DFT results

Task: estimate the HSE06 result for CaZn3S2Se2 [R3m] (remark: without LO-TO splitting).
Answer: highest phonon wavenumber at q = 0 (without LO–TO splitting) 335 1/cm

Task: estimate the LDA result for Ruddlesden-Popper Ba2SnO4 [I4/mmm] (applied [001]–[100] shear of +1.5%) (remark: without LO-TO splitting).
Answer: highest phonon wavenumber at q = 0 (without LO–TO splitting) 646 1/cm

Q: What does HSE06 give for B4PAsSb2 [R3m] (+1% uniaxial strain parallel to [11-20]) (remark: without LO-TO splitting)?
A: The highest phonon wavenumber at q = 0 (without LO–TO splitting) is 776 1/cm.

Task: estimate the PET-OMat-S (machine-learned potential) result for Ti3RhZn2 [P4mm] (remark: without LO-TO splitting).
Answer: highest phonon wavenumber at q = 0 (without LO–TO splitting) 276 1/cm

Q: What does PBEsol give for ZnCd4SSe4 [Imm2] (+1.5% shear strain between [100] and [010]) (remark: without LO-TO splitting)?
A: The highest phonon wavenumber at q = 0 (without LO–TO splitting) is 267 1/cm.

Q: What does PET-OMat-S+D3(BJ) (machine-learned potential) give for BCl3 [P6_3/m] (remark: without LO-TO splitting)?
A: The highest phonon wavenumber at q = 0 (without LO–TO splitting) is 920 1/cm.

Q: What does PBEsol give for InGa5B2Sb8 [R3m] (remark: without LO-TO splitting)?
A: The highest phonon wavenumber at q = 0 (without LO–TO splitting) is 545 1/cm.

Task: estimate the HSEsol result for Ir2Si3 [P-3m1] (remark: without LO-TO splitting).
Answer: highest phonon wavenumber at q = 0 (without LO–TO splitting) 371 1/cm

Task: estimate the r2SCAN+D3(BJ)-ATM result for KHCl2 [C2/c] (remark: without LO-TO splitting).
Answer: highest phonon wavenumber at q = 0 (without LO–TO splitting) 961 1/cm

Q: What does HSE06 give for SrNiSi [P4/nmm] (biaxially strained by +1% in the (001) plane, cell otherwise fixed) (remark: without LO-TO splitting)?
A: The highest phonon wavenumber at q = 0 (without LO–TO splitting) is 348 1/cm.

Task: estimate the r2SCAN result for MgCdZn2TeSe3 [Cm] (applied [010]–[001] shear of +0.75%) (remark: without LO-TO splitting).
Answer: highest phonon wavenumber at q = 0 (without LO–TO splitting) 295 1/cm

Task: estimate the PET-OMat-S (machine-learned potential) result for La2Cr2O3Se2 [I4/mmm] (keeping the La2Cr2O3S2 lattice) (remark: without LO-TO splitting).
Answer: highest phonon wavenumber at q = 0 (without LO–TO splitting) 515 1/cm

Q: What does HSE06 give for ZnIn3SbTe4 [P1] (keeping the ZnIn3AsTe4 lattice) (remark: without LO-TO splitting)?
A: The highest phonon wavenumber at q = 0 (without LO–TO splitting) is 195 1/cm.

Task: estimate the Stillinger-Weber (force field) result for CdHgZnS3 [Imm2] (remark: without LO-TO splitting).
Answer: highest phonon wavenumber at q = 0 (without LO–TO splitting) 442 1/cm

Task: estimate the PET-OMat-S (machine-learned potential) result for half-Heusler TiPtGe [F-43m] (+2% axial strain along [001] at fixed cross-section) (remark: without LO-TO splitting).
Answer: highest phonon wavenumber at q = 0 (without LO–TO splitting) 226 1/cm

Task: estimate the r2SCAN result for V6WO12 [R-3] (remark: without LO-TO splitting).
Answer: highest phonon wavenumber at q = 0 (without LO–TO splitting) 661 1/cm

Q: What does SevenNet-0 (machine-learned potential) give for TiHfO4 [I4_1/a] (remark: without LO-TO splitting)?
A: The highest phonon wavenumber at q = 0 (without LO–TO splitting) is 727 1/cm.

Q: What does HSE06 give for CsNaZnS2 [I-4m2] (remark: without LO-TO splitting)?
A: The highest phonon wavenumber at q = 0 (without LO–TO splitting) is 347 1/cm.

Q: What does r2SCAN give for InAl3P3As [Amm2] (remark: without LO-TO splitting)?
A: The highest phonon wavenumber at q = 0 (without LO–TO splitting) is 417 1/cm.

Task: estimate the PET-MAD-S 1.6 (machine-learned potential) result for LaAu4Pd [F-43m] (remark: without LO-TO splitting).
Answer: highest phonon wavenumber at q = 0 (without LO–TO splitting) 204 1/cm

Q: What does GFN1-xTB (tight binding) give for Al5P4As [Imm2] (remark: without LO-TO splitting)?
A: The highest phonon wavenumber at q = 0 (without LO–TO splitting) is 410 1/cm.

Q: What does HSE06 give for NbAg5 [P4/mmm] (remark: without LO-TO splitting)?
A: The highest phonon wavenumber at q = 0 (without LO–TO splitting) is 178 1/cm.

Q: What does HSE06 give for CaAu2InS4 [I-42m] (remark: without LO-TO splitting)?
A: The highest phonon wavenumber at q = 0 (without LO–TO splitting) is 326 1/cm.

Q: What does r2SCAN+D3(BJ) give for HRhS2 [Pmn21] (-2% biaxial strain in the (010) plane) (remark: without LO-TO splitting)?
A: The highest phonon wavenumber at q = 0 (without LO–TO splitting) is 2607 1/cm.